Calculated properties

Compound	Space group	Case	Method	Result
In3La9N2	#164	S substituting for N (SN), substitution level 1/4	DFT (LDA)	density of states within about 0.4 eV of the Fermi level 0.867 states/eV per atom
AgAu3CaSr	#5	-	TM	density of states within about 0.4 eV of the Fermi level 0.354 states/eV per atom
Fe2LaBa3O9	#164	neutral Fe vacancy (VFe), supercell of 30 atoms	DFT-PBEsol	density of states within about 0.4 eV of the Fermi level 0.399 states/eV per atom; spin polarisation near the Fermi level -35.88 %; net spin moment of the cell 12 μB; largest spin moment on one atom 2.238 μB
Hf2ZrMo3N6	P-62m	-	N12	density of states within about 0.4 eV of the Fermi level 0.307 states/eV per atom